First-principles data

| Compound | Symmetry | Case | Theory | Remark | Result |
|---|---|---|---|---|---|
| gaseous Ru(O)H⁺ | - | triplet, cation of: hydridooxoruthenium | PBE0-D3(BJ)//ωB97X-D3(BJ) | the singlet is spin-contaminated, so the true gap may differ much; a ground state's spin is unsure | relative electronic energy of the singlet (triplet = 0) 0.14 eV |
| bare (0001) face of ruthenium | - | reaction HfCp2Cl2 → Hf(C5H5)2Cl* + Cl* (HfCp2Cl2 = dichlorobis(cyclopentadienyl)hafnium) at a full inhibitor layer of aniline (bound by aniline → C6H6N* + ½ H2; 1.9 per nm²), less one molecule per cell,, 1.57 nm² cell | rev-vdW-DF2//r2SCAN+rVV10 | not checked against measurements | E(adsorbed products) − E(separated reactants) -1.63 eV |
| amorphous Si2N2O with 1.7 NH2, 3.4 OH and 3.4 NH per nm² | - | surface Si atom (bonded to O and 3 N; 3.4 Å below the surface's top heavy atom; one of 3 alike) | r2SCAN+rVV10 | one small patch, and a learned potential made the glass; the surface is metastable, as it has a lower form | interatomic distance between bonded Si and O atoms 1.68 Å; shortest Si–N bond 1.69 Å; longest Si–N bond 1.74 Å |
| 4H-SiC | P63mc | Ga migration by the interstitial mechanism, path: the lowest for long-range travel within one plane, charge +1 | r2SCAN | a rival form or path lies close; not checked against measurements | migration volume ΔVm = ∂Em/∂P 2.1 Å^3; dE_m/dε for in-plane biaxial strain, (001) plane (ε > 0 in tension) -15 meV/%; minimum strain derivative of the migration barrier over orientations, uniaxial stress along [100] (tensile strain positive) -23 meV/%; (∂Em/∂ε)_max over orientations, uniaxial stress along [100], tension positive 20 meV/% |
| vacancy-compensated Mg-doped Pca2₁ Hf₀.₅Zr₀.₅O₂, Mg on 3.12% of cation sites and vacancies on 1.56% of O sites | - | clamped to the polar phase's (111) plane at +2% biaxial strain, in its own lowest orientation, one quasi-random Zr16Hf15MgO63 cell | r2SCAN+rVV10 | - | cell volume per cation 34.28 Å^3; average in-plane stress (positive = tensile, negative = compressive) 6.7 GPa |
| non-crystalline In–Ga–Zn oxide with [In]:[Ga]:[Zn] = 4:1:1 | - | In atom (bonded to 6 O at 2.06 to 2.36 Å), defect-free, quenched sample 3 | LAK on r2SCAN geometries | such values missed their lab check, which had only other elements; a learned potential made the glass | ¹¹⁵In C_Q -168 MHz |
| HfO₂:Ti (Pca2₁, Ti on 6.25% of cation sites) | - | (001) film at 0% biaxial strain, one quasi-random Hf30Ti2O64 cell | r2SCAN+rVV10 | - | cell volume per cation 32.82 Å^3; average polar anion displacement relative to the fluorite structure 0.283 Å; average in-plane stress (positive = tensile, negative = compressive) 0.0 GPa |
| interstitial O in amorphous In-Ga-Zn oxide (In:Ga:Zn = 3:1:2) | - | at a site where it rests at charge 0 as a peroxide ion, with O bonded to In at 2.15 Å, In at 2.17 Å, and O bonded to Zn at 2.00 Å, In at 2.26 Å | DD-PBE0 | a learned potential made the glass; not checked against measurements, and a related check on crystals missed; a single hole may be bound too weakly; one site in one model | (0/-) CTL below the CBM 0.95 eV; (-/2-) CTL below the CBM 1.49 eV; (0/-) CTL above the VBM 2.06 eV; (-/2-) CTL above the VBM 1.52 eV |
| amorphous HfO₂ with 6.7 OH groups/nm² | - | Si atom (in Cl5Si2; bonded to 3 Cl and Si) of reacted Si2Cl6 (split into Cl5Si2 (on O) and Cl (with no bond to the surface)), coverage 0.84 per nm² | PBEsol ΔSCF on r2SCAN+rVV10 geometries | its lab check passed, but had no case like this; one small patch, and a learned potential made the glass; other products may be lower | Si 2p3/2 XPS peak position on a binding-energy scale zeroed at the adsorbate-free surface's vacuum level and calibrated with one measured line 107.27 eV |
| amorphous InGaZnO₄ (a-InGaZnO₄) | - | Zn atom (bonded to 4 O; 3.47 Å from the defect) at an O vacancy (charge +2; the missing O was bonded to 1 In, 1 Ga and 2 Zn; nearest metals Zn at 1.9 Å, Ga at 2.1 Å, Zn at 2.5 Å, In at 3.0 Å and Ga at 3.1 Å) | r2SCAN | not checked against measurements; a learned potential made the glass; without the cell's charged background, about 0.2 eV higher per unit of positive charge; with the core hole its sign may differ | initial-state Zn 1s core-level binding energy shift relative to the Zn average in the defect-free film 0.53 eV; Zn 1s BE shift (initial state only, same atom, defective minus pristine) 0.30 eV |
| 4-formula-unit SrTiO₃ perovskite supercell with 3 Ba substituted for Sr | - | lowest arrangement found, (111) film at -2% biaxial strain, space group Pm, pseudocubic axes a ≤ b ≤ c | PBEsol | not checked against measurements; for one orientation of the dopants | lattice constant a 3.926 Å; b 3.928 Å; unit-cell dimension c 3.928 Å; unit-cell volume per formula unit (V/Z) 60.53 Å^3; mean interoctahedral B–X–B bond angle 174.4 degrees; largest cell-angle deviation Δθ_max from 90° 1.2 degrees |
| bare (110) face of tantalum | - | reaction aniline → NHPh* + H* (by N-H scission), 1.23 nm² cell, gas at 10 Pa | transition-state theory on r2SCAN+rVV10 | this method missed its lab check on sticking probabilities; with estimated vibrations | log10 of the frequency factor for reaction of the adsorbed molecule in s⁻¹ at 250 °C 13.0; log10 k_fwd (k_fwd in s⁻¹, adsorbed reactant) at 250 °C 7.1 |
| freestanding (110)-oriented film of rocksalt MgO (Fm-3m, 10 cation layers thick) | - | 2×2 cell, with 1 × (O replaced by 2 Cl) on each face per 50 Å² cell | r2SCAN+rVV10 | not checked against measurements | surface stress component parallel to the 5.92 Å lattice vector (positive = tensile) -2.40 N/m; transverse surface stress (90° to the 5.92 Å cell axis, tensile > 0) 0.13 N/m; magnitude of the surface stress fxy (x along the 5.92 Å cell edge) 0.03 N/m |
| diamond cubic Si | Fd3̄m, #227 | Reᵢ, charge 0, spin 1/2, about D2 symmetry, nucleus: Si with 4 Si at 2.35 to 2.39 Å and 1 Re at 2.72 Å, 2.72 Å from the atom with the most spin, mean of 2 alike, the lower in isotropic coupling's size of 2 such | PBEsol on HSE06 geometries | not a gapped ground state in this method; sensitive to the k-mesh; rough, as it's sensitive to the k-mesh; the isotropic part lacks core polarization | ²⁹Si isotropic hyperfine coupling constant 3.53 MHz; ²⁹Si anisotropic HFCC A_aniso (A∥ = A_iso + 2A_aniso) -0.13 MHz |
| gaseous Os(OH)4⁺ | - | doublet, cation of: tetrahydroxoosmium | ωB97X-D3(BJ) | - | shortest Os–O bond length (central atom to ligand) 1.806 Å; longest center-to-ligand Os–O distance 1.853 Å; O-Os-O bond angle (min.) 83 degrees; maximum O–Os–O valence angle 120 degrees |
| the aqueous cleavage of the Si-O bond of Si(OH)F2-OSiH3 (a cluster model of SiO2) by water (helped by HF) | - | 3 further explicit waters, etchant at 1 mol/L, associative path | LC-ωPBE-D3(BJ)/SMD//B3LYP-D4 | this method missed its lab check; the change with temperature is unreliable | lg(k/s⁻¹) per bond from Eyring theory at 80 °C and c(etchant) = 1 mol/L 3.1 |
| Mg_Si in free-standing monolayer MoSi₂N₄ | - | - | r2SCAN+rVV10 | such values missed their lab check | (0/-) CTL above the VBM 0.42 eV; (0/-) CTL below the CBM 1.48 eV; Fermi-level position of the 0/-1 charge-state transition, with the vacuum level as zero -5.05 eV |
| HfN | Fm3̄m, #225 | B randomly substituted for N, 2.9 per 100 lattice sites, or 6% of the N sites | PBEsol | - | mass density 13.9 g/cm^3; volume change relative to the perfect crystal with the same number of lattice sites (uncertainty at least 0.5 percentage points) 1.2 % |
| alpha-Si3N4 | P31c | interstitial Al, in the growth that favours it most, with chemical potentials relative to the elements of -1.03 eV for Al | r2SCAN with HSE06 band edges | a lower state may be missing; an unsure finite-size correction; not checked against measurements | formation energy (charge +3, Fermi level at VBM) -2.44 eV; formation energy (charge -4, Fermi level at VBM) 25.79 eV |
| gaseous Ru(PhEt) | - | PhEt: ethylbenzene | ωB97M-V//ωB97X-V | the singlet is spin-contaminated, so the true gap may be twice this | E(singlet) − E(triplet) 33.5 kJ mol⁻¹ |
| the reaction AlClI3* → AlI3* + Cl* on Al/Ni-terminated NiAl(110) | - | - | rev-vdW-DF2 | this method puts whole depositions too far uphill; an adsorbate has partly split | reaction energy at infinite separation of the adsorbed species 0.47 eV |
| reaction 2/3 Ru3(CO)12(g) + 9 SiH2Cl2(g) → Ru2Si3(s) + 6 SiHCl3(g) + 8 CO(g) + 6 H2(g) | - | - | ωB97M(2) with measured sublimation enthalpies and rev-vdW-DF2's formation energy of the solid | the same calculation in ωB97M-V missed its lab check | reaction enthalpy at 298 K 1.16 eV |
| amorphous RuO₂ film on Ru(0001) bearing 3.8 OH/nm² (model of the native oxide on Ru) | - | reaction HfCl4 → HfCl3* + Cl* at a full inhibitor layer of (dimethylamino)trimethylsilane (bound by SiMe3(NMe2) + H* → SiC3H9* + C2H7N; 2.5 per nm²), less one molecule per cell,, 1.57 nm² cell | r2SCAN+rVV10 | not checked against measurements; one patch of a glass that a learned potential made | saddle-point energy relative to the isolated reactants -0.97 eV; activation barrier relative to the adsorbed state 1.52 eV; transition-state destabilization by the inhibitor (positive if raised), inhibited minus uninhibited surface at their respective best sites 1.23 eV; E(adsorbed products) − E(separated reactants) -2.07 eV |
| amorphous In-Ga-Zn oxide (In:Ga:Zn = 1:3:2) | - | O atom (bonded to 2 In, 1 Ga and 1 Zn; 2.62 Å from the defect) at interstitial H (charge -1; as H on metal; nearest metals In at 1.8 Å, Zn at 2.2 Å, Zn at 2.9 Å, Zn at 2.9 Å and Ga at 3.1 Å) | HSE06 on r2SCAN geometries | such values missed their lab check; a learned potential made the glass; usually not the lowest form at this charge; includes a lasting rearrangement of the glass | ¹⁷O quadrupolar coupling constant C_Q 3.20 MHz |